With DFT (r2SCAN), we obtain for W3NbMo2Ru3Ni3 (P-1) (remark: doubtful: the average over energy may be far from the value at the Fermi level itself, and can even change the other way) a density of states within about 0.4 eV of the Fermi level of 0.611 states/eV per atom. With r²SCAN+D3(BJ)-ATM, we obtain for ordered BaSn<sub>0.5</sub>Ge<sub>0.5</sub>O<sub>3</sub> (No. 4) a mean electronic relative permittivity of 3.263 and a long-wavelength refractive index (mean over directions) of 1.806. With DFT-PBEsol, we obtain for VRe (No. 221) a volume of 14 Å³/atom. With MS-B86bl, we obtain for ordered Mg<sub>0.5</sub>Zn<sub>0.5</sub>O (No. 160) ((10-10)-plane biaxial strain: +1.2%) a theoretical band gap of 1.8 eV. In experiments on Mg0.5Zn0.5O (alloy), the band gap is 4.5 eV (film, metastable solid solution).